Q: What does r²SCAN+rVV10 give for PbGe2Cl6 in C2/c?
A: The minimum Ge–Cl interatomic distance is 2.31 angstrom and the minimum Pb–Cl interatomic distance is 2.73 angstrom.

Q: What does DFT-r2SCAN give for NbFe2Ni in P4/mmm?
A: The NN Fe–Fe separation is 2.59 angstrom and the minimum Nb–Ni interatomic distance is 2.59 angstrom.

Q: What does r²SCAN+rVV10 give for C7H8ClNO6 in P-1?
A: The minimum H–O interatomic distance is 0.99 angstrom, the minimum H–N interatomic distance is 1.03 angstrom, the minimum C–H interatomic distance is 1.08 angstrom, the minimum C–O interatomic distance is 1.22 angstrom, the NN C–C separation is 1.38 angstrom and the minimum O–Cl interatomic distance is 1.45 angstrom.

Q: What does DFT-r2SCAN give for Sc₂Mn₃Ni in C2/m, #12?
A: The NN Mn–Mn separation is 2.53 angstrom, the minimum Mn–Ni interatomic distance is 2.56 angstrom and the minimum Sc–Ni interatomic distance is 2.98 angstrom.